Simulation summary

Formula	Case	Functional	Remark	Result
AsH3 adsorbed on bare cubic TaN(100), distorted	coverage 0.65 per nm², reacted: split into AsH2 (on Ta) and H (on Ta), 1 As-H bond opened	rev-vdW-DF2	the same calculation in r2SCAN+rVV10 missed its lab check; the thin slab distorts; the surface is metastable, as it has a lower form; other products may be lower	reactive adsorption energy from the gas (negative if exothermic) -1.91 eV
a-InGaZnO4 at a low density of 4.75 g/cm³	O atom (bonded to 1 In, 1 Ga and 2 Zn at 1.88 to 2.42 Å), pristine structure from quench run 2	HSE06 on r²SCAN geometries	such values missed their lab check; a learned potential made the glass	quadrupole coupling C_Q of ¹⁷O 2.69 MHz
Si	aluminum-gallium pair (Al(Si)–Ga(Si)), charge -1, spin 1/2, about C3v symmetry, nucleus: Si with 4 Si at 2.35 to 2.36 Å, 6.09 Å from the atom with the most spin, mean of 3 alike	DD-PBE0 on HSE06 geometries	-	net spin on the atom (in its Voronoi cell) 0.025 electrons
gaseous W(PF3)2⁻	doublet, anion of: bis(trifluorophosphine)tungsten	ωB97M-V//ωB97X-D3(BJ)	-	electronic energy of the quartet relative to the doublet 0.21 eV